Compound & Symmetry & System & Functional & Remark & Result \\
\hline
gas-phase dissociative ionization e⁻ + PhSH → Ph⁺ + SH + 2 e⁻ & - & parent molecule: benzenethiol & CCSD(T)//ωB97X-D3(BJ) & not checked against measurements & thermodynamic energy threshold E$_{thr}$ at 0 K 11.94 eV \\
amorphous SiO2 with 4.1 OH per nm² & - & reaction O-H* + Ru(EtCp)2 → O-Ru(EtCp)* + EtCpH (Ru(EtCp)2 = bis(ethylcyclopentadienyl)ruthenium) at a full inhibitor layer of benzotriazole (bound by benzotriazole + OH* → C6H4N3* + H2O; 2.1 per nm²), 1.45 nm² cell, gas at 10 Pa & transition-state theory on optB88-vdW//r2SCAN+rVV10 & not checked against measurements; an unconfirmed saddle; one patch of a glass that a learned potential made; the slab has a lower form; with estimated vibrations & Arrhenius activation energy at 250 °C, relative to the adsorbed state 2.31 eV; base-10 logarithm of the unimolecular rate constant from the adsorbed state in s⁻¹ at 250 °C -11.2; log10 of the rate constant of the reverse reaction in s⁻¹ at 250 °C 5.0; log10 γ (γ = reaction probability per collision) at 250 °C -17.6 \\
reaction Ru(acac)2(CO)2* → Ru(CH3C(O)CC(CH3)O)(acac)(CO)2* + H* on Al-terminated RuAl(100) precovered with 1.9 acac per nm² & - & 1.61 nm² cell, acac: acetylacetonate & rev-vdW-DF2 & this method missed its lab check on clean surfaces' barriers; the barrier may be too high, as the path starts above the reactants' lowest state; the clean surface was searched harder than the layer & transition-state energy relative to that on the clean surface, both referenced to the gas phase 0.88 eV \\
SnHI⁺ + H + 2e⁻ channel in electron ionization of gaseous SnH$_2$I & - & - & ωB97M-V//ωB97X-D3(BJ) & not checked against measurements & thermodynamic energy threshold E$_{thr}$ at 0 K 10.33 eV \\
decomposition of adsorbed Al(CH$_3$CH(CH$_2$)CH$_3$)F to surface-bound Al(CH$_3$CH(CH$_2$)CH$_3$) and an adsorbed fluorine atom on the Al/Co-terminated (110) surface of CoAl & - & - & harmonic transition-state theory on RPBE//rev-vdW-DF2 & - & base-10 logarithm of the forward reaction rate constant in s⁻¹ at 200 °C 6.5; base-10 logarithm of the forward reaction rate constant in s⁻¹ at 300 °C 7.6; base-10 logarithm of the forward reaction rate constant in s⁻¹ at 400 °C 8.4; log10 of the reverse rate constant in s⁻¹ at 300 °C, per site at unit coverages 12.2 \\
bare W(110) & - & bis(cyclopentadienyl)dimethylhafnium adsorbed on a full inhibitor layer of butanethiol (bound by BuSH → C4H9* + S* + ½ H2; 2.7 per nm²), less one molecule per cell,, 1.48 nm² cell & rev-vdW-DF2//r2SCAN+rVV10 & not checked against measurements & energy change on adsorption of the intact molecule (negative if bound) -1.10 eV \\
β-Ga2O3 (C2/m) with Ge on 8.33% of the Ga sites (3.2×10²¹ cm⁻³) & - & periodic array of neutral dopants, site beside 4 O, at the undoped r2SCAN lattice, site symmetry m, no spin-orbit coupling & LAK on r2SCAN geometries & the same calculation in HSE06 missed its lab check; another form is close in energy, and other methods may prefer it; the Fermi level is uncertain & Fermi level relative to the valence band maximum 4.791 eV; doping-induced increase in optical bandgap 1.558 eV \\
reaction Mo(PhMe)2* → Mo(cyclo[C(CH2)CHCHCHCHCH])(PhMe)* + H* on Mo(110) & - & - & rev-vdW-DF2 & this method puts whole depositions too far uphill & reaction energy with each species adsorbed separately -3.57 eV \\
Mg–Sc pair (neutral atoms, isolated) & - & pair energy minus the sum of the isolated-atom energies, lowest state found & scalar-relativistic MP2 & not checked against measurements & potential energy of interaction with the atoms 1.2 Å apart 33.53 eV; potential energy of interaction with the atoms 1.3 Å apart 23.20 eV; potential energy of interaction with the atoms 1.4 Å apart 16.36 eV; potential energy of interaction with the atoms 1.5 Å apart 11.89 eV; potential energy of interaction with the atoms 1.6 Å apart 8.888 eV; potential energy of interaction with the atoms 1.8 Å apart 5.282 eV \\
rutile O$_2$Sn & - & B atom occupying a Sn lattice site, optimal growth conditions for doping, B at -4.7 eV and Sn at -3.41 eV on a chemical-potential scale where the pure elements are 0 & r2SCAN with HSE06 band edges & not checked against measurements & formation energy E$_f$ of the defect with charge +3 for a Fermi level at the top of the valence band 1.86 eV; formation energy E$_f$ of the defect with charge +2 for a Fermi level at the top of the valence band 2.28 eV; formation energy E$_f$ of the defect with charge +1 for a Fermi level at the top of the valence band 3.95 eV; formation energy E$_f$ of the defect with charge -1 for a Fermi level at the top of the valence band 6.05 eV \\
4H-SiC & P63mc & Co on Si's site, 4H polytype, charge -1, spin 2, on the hexagonal site of Si, about Cs symmetry, nucleus: Si with 4 C at 1.84 to 1.90 Å, 3.08 Å from the atom with the most spin & DD-PBE0 on HSE06 geometries & the ground state is unsure; the isotropic part lacks core polarization & ²⁹Si isotropic hf coupling (A$_{xx}$ + A$_{yy}$ + A$_{zz}$)/3 -3.03 MHz; ²⁹Si anisotropic HFCC A$_{aniso}$ (A∥ = A$_{iso}$ + 2A_aniso) -0.76 MHz \\
baddeleyite (O$_2$Zr) & - & oxygen–zirconium divacancy (V$_{\mathrm{O}}$–V$_{\mathrm{Zr}}$), energetically preferred configuration in each charge state & HSE06 & not checked against measurements & relaxation volume (charge state -2, electron reservoir at the VBM) 3.1 Å^3; defect relaxation volume in charge state -2 at E$_F$ = E$_{CBM}$ 4.3 Å^3; dΔE_f/dε for (001) in-plane biaxial strain (positive in tension), q = -2, ε$_F$ = 0 at the VBM -152 meV/%; strain derivative of the defect formation energy under uniaxial tension along [100], charge state -2, Fermi level at the VBM -87 meV/% \\
amorphous In-Ga-Zn oxide (In:Ga:Zn = 1:1:2) & - & In atom (bonded to 5 O at 2.08 to 2.31 Å), defect-free, quenched sample 4 & HSE06 on r2SCAN geometries & such values missed their lab check, which had only other elements; a learned potential made the glass & ¹¹⁵In quadrupolar coupling constant C_Q 188 MHz \\
loss of CO from W(CO)$_2$(PH$_3$) to give W(CO)(PH$_3$) in the gas phase & - & - & r2SCAN-D4//ωB97X-D3(BJ) & not checked against measurements & bond cleavage energy at 0 K 3.01 eV \\
amorphous Al$_2$O$_3$ at zero adsorbate coverage & - & reaction Al* + 3 HCl(g) + 2 NH3(g) → Al vacancy holding 3 H + AlCl3(NH3)2(g) at a top Al atom (originally bonded to 3 O), 1.11 nm² supercell & ωB97M-V//r2SCAN+rVV10 & not checked against measurements; one patch of a glass that a learned potential made & net reaction energy per atom removed -4.59 eV \\
dissociative electron ionisation of an isolated HfF(NH$_2$) molecule giving neutral Hf(NH$_2$), F⁺ and 2 outgoing electrons & - & - & PBE0-D3(BJ)//ωB97X-D3(BJ) & not checked against measurements; the spin-orbit correction may lower a closed shell slightly too much & thermodynamic energy threshold E$_{thr}$ at 0 K 24.14 eV \\
NO* → N* + O* on the Si-terminated C49-TiSi$_2$(021) surface (a < c < b) & - & - & harmonic transition-state theory on RPBE//rev-vdW-DF2 & the surface itself rearranges & base-10 logarithm of the forward reaction rate constant in s⁻¹ at 200 °C 12.5; base-10 logarithm of the forward reaction rate constant in s⁻¹ at 300 °C 12.6; base-10 logarithm of the forward reaction rate constant in s⁻¹ at 400 °C 12.7; log10 of the reverse rate constant in s⁻¹ at 300 °C, per site at unit coverages -16.4 \\
monoclinic As2Se3 & P21/c & interstitial Ti & HSE06 & a lower state may be missing; a further charge may be stable; this method missed its lab check & maximum stable charge state, q$_{max}$ 3 e; minimum stable charge q$_{min}$ -2 e \\
Σ31 (7-32)[11-2] symmetric tilt grain boundary in bcc Nb & - & - & r2SCAN & - & smallest distance between two Nb atoms 2.51 Å \\
non-crystalline Si$_3$N$_4$ with 4.3 surface NH$_2$ and 4.3 surface NH per square nanometer & - & reaction iPrOH → OiPr* + H* (by O-H scission, opening one of the surface's Si-N bonds; iPrOH = isopropanol), cell footprint 1.16 nm², gas pressure set to 10 Pa & transition-state theory on r2SCAN+rVV10 & this method missed its lab check on sticking probabilities; its edge-sharing tetrahedra may be unusually reactive; one patch of a glass that a learned potential made; the slab has a lower form & Arrhenius activation energy at 250 °C, relative to the adsorbed state 1.28 eV; log10(A / s⁻¹) for the reaction from the adsorbed state at 250 °C 11.7; base-10 logarithm of the unimolecular rate constant from the adsorbed state in s⁻¹ at 250 °C -0.6; log10 of the rate constant of the reverse reaction in s⁻¹ at 250 °C -2.3; log10 of the site-normalised forward rate (s⁻¹) at 250 °C, reverse step neglected -5.3 \\
scission of surface-bound CH$_3$C(C)CHC(CH$_3$)CO into surface-bound CH$_3$C(C)CHCCH$_3$ and CO on Ru(0001) & - & - & harmonic transition-state theory on r2SCAN+rVV10//rev-vdW-DF2 & the same calculation in rev-vdW-DF2 missed its lab check on barriers & base-10 logarithm of the forward reaction rate constant in s⁻¹ at 200 °C 1.9; base-10 logarithm of the forward reaction rate constant in s⁻¹ at 300 °C 3.9; base-10 logarithm of the forward reaction rate constant in s⁻¹ at 400 °C 5.4; log10 of the reverse rate constant in s⁻¹ at 300 °C, per site at unit coverages -0.1 \\
gas-phase dissociative electron attachment e⁻ + PMe2(NHtBu) → PMe(NHtBu)⁻ + CH3 & - & - & r2SCAN-D4//ωB97X-D3(BJ) & not checked against measurements & thermodynamic energy threshold E$_{thr}$ at 0 K 2.28 eV \\
AlB2-type NbB2 & P6/mmm & (0001) top surface, current in that plane and perpendicular to [11-20], single crystal with fully diffuse surfaces & r2SCAN + a Boltzmann size-effect model & not checked against measurements; its bulk resistivity comes from a calculation that missed its lab check & thin-film resistivity at 295 K and 5 nm thickness 15.8 μΩ·cm; thin-film resistivity at 295 K and 10 nm thickness 12.9 μΩ·cm; thin-film resistivity at 295 K and 20 nm thickness 11.3 μΩ·cm \\
hydroxylated (-111) surface of monoclinic HfO$_2$, with 2.3 terminal OH, 2.3 bridging OH and 2.3 H$_2$O per nm² & - & etch step HBr(g) → Br (on 1 Hf) + H (on 1 O) (HBr splitting its H-Br bond, starting over Hf and O), 1.31 nm² supercell & r2SCAN+rVV10 & - & zero-point energy correction to the reaction energy, from separated reactants to product 0.13 eV \\
amorphous WO3 with 4.1 OH per nm² (a model of tungsten's native oxide) & - & reaction C4H9S* + H2O → BuSH + OH* at a full inhibitor layer of butanethiol (bound by BuSH + OH* → C4H9S* + H2O; 4.1 per nm²), 1.46 nm² cell, gas at 10 Pa & transition-state theory on optB88-vdW//r2SCAN+rVV10 & r2SCAN+rVV10 missed its lab check on layers' densities and losses; an approximate top, which may be no true saddle; one patch of a glass that a learned potential made; the loss may only thin the layer; with estimated vibrations & log10 of the net turnover frequency in s⁻¹ at 150 °C, neglecting competing reactions -9.2; log10 of the net turnover frequency in s⁻¹ at 250 °C, neglecting competing reactions -6.8; log10 of the net turnover frequency in s⁻¹ at 350 °C, neglecting competing reactions -5.2; log10 of the net turnover frequency in s⁻¹ at 450 °C, neglecting competing reactions -4.0 \\
NiCl$_2$/SiCl$_4$/H$_2$ thermal ALD of NiSi$_2$ (dosed in that order) on Si-terminated NiSi$_2$(111) & - & doses: 10 Pa for 2 s then 100 Pa for 10 s then 100 Pa for 10 s, with 5 s purges & a mean-field microkinetic model on RPBE//rev-vdW-DF2 (worse than guessing on published processes) & this model missed its lab check; growth from the precursor alone may be false; some by-products' volatility is assumed; saturation is unsure, as dense layers rebuild the surface; self-limited growth, off the film's composition; not yet steady & net per-cycle Ni growth at 400 °C 0.22 atoms/nm²; net per-cycle Si growth at 400 °C 0.00 atoms/nm² \\
otherwise hydrogen-terminated silicon (001)-(2×1) with one arsenic atom in the nearest equivalent top site not bonded to the reaction site & - & reaction SiH2Cl2(g) → SiH2Cl* + Cl* (dissociative adsorption) at the two atoms of one dimer (bare Si and bare Si), no H on As, 2.36 nm² surface cell & r2SCAN+rVV10 & this method missed its lab check on barriers & barrier height referenced to the adsorbed state 0.06 eV; transition state energy with respect to the isolated reactants -0.36 eV; barrier for the reverse reaction 2.07 eV; maximum uphill energy along the reaction pathway, from any state to any later one 0.06 eV \\
gas-phase silylation Ru(CH3)Cp(CO)2 + SiH4 → Ru(SiH3)Cp(CO)2 + CH4 & - & - & r2SCAN-D4//ωB97X-D3(BJ) & not checked against measurements & ΔH of reaction at 298 K -128.3 kJ mol⁻¹ \\
Al(CH$_3$)F(ads) on Rh(211) & - & - & RPBE//rev-vdW-DF2 & the same calculation in rev-vdW-DF2 missed its lab check; some starts fell apart, so it may be short-lived & formation energy relative to Al(s), CH$_4$(g), HF(g) and H$_2$(g) -1.88 eV \\
am-In$_2$O$_3$ & - & In atom (bonded to 5 O; 3.93 Å from the defect) at an O vacancy (charge 0; the missing O was bonded to 4 In; nearest metals In at 1.6 Å, In at 1.8 Å, In at 2.2 Å, In at 2.5 Å and In at 3.6 Å) & LAK on r2SCAN geometries & such values missed their lab check, which had only other elements; a learned potential made the glass & ¹¹⁵In quadrupolar coupling constant C_Q 314 MHz \\
clean Cu(111) & - & ordered monolayer of the thiol C8H18S (R-SH → RS* + ½ H2, R = octyl) & optB88-vdW on rev-vdW-DF2 geometries & this kind of calculation missed its lab check; without the metal adatoms that real thiolates bind & grafting density σ with minimum energy per molecule (σ = 3.64, 4.55 or 5.21) 3.64 molecules/nm² \\
the aqueous cleavage of the Si-O bond of Si(OH)3-OSiH3 (a cluster model of SiO2) by H3PO4 with H3O⁺ & - & 3 further explicit waters, etchant at 1 mol/L, its parts already together, associative path & ωB97M-V/SMD//B3LYP-D4 & this method missed its lab check & ΔG(separated reactants → reactant complex) at 25 °C 12.3 kJ mol⁻¹; Gibbs free energy of the first transition state (Si-O bond formation and 2 H transfers) relative to the separated reactants at 25 °C 60.3 kJ mol⁻¹; Gibbs energy change from the separated reactants to the first intermediate (adduct) at 25 °C 46.9 kJ mol⁻¹; TS2 free energy referenced to the free reactants (H-transfer step, T = 25 °C) 67.2 kJ mol⁻¹; Gibbs free energy change from the separated reactants to the second intermediate, an adduct, at 25 °C 59.8 kJ mol⁻¹; relative Gibbs energy of TS3 (Si-O scission and H transfer, 25 °C, separated reactants = 0) 63.3 kJ mol⁻¹ \\